{"compound": "(1 1 0) AgCu2 surface", "space_group": "I4/mmm", "system": "film thickness 9.6 Å", "method": "PBEsol", "density of states within about 0.2 eV of the Fermi level [states/eV per atom]": 0.256}